Computed values

1. interfacial Sn occupying the Ga site at the Au(001)/GaAs(001) contact, 1.56·10¹⁴ at./cm²: HSE06 (remark: a coarse k-mesh; a lone dopant may differ; an idealized interface; the same calculation in r2SCAN failed its lab check on Si and Ge) shift of the electron barrier (doped less clean) -0.16 eV
2. P63/m Nb3Te4(10-10) on Pnma CaTiO3(100): r²SCAN+rVV10 shortest distance across 1.91 Å, interface dipole -0.18 eV
3. MoB/AlGaAs₂(001) Schottky junction: r²SCAN interface energy 1.94 J/m²
4. SnS(100)/Ca₃BiN(110) junction: r²SCAN+rVV10 work of separation 0.90 J/m², shortest distance across 2.09 Å, interface dipole 1.84 eV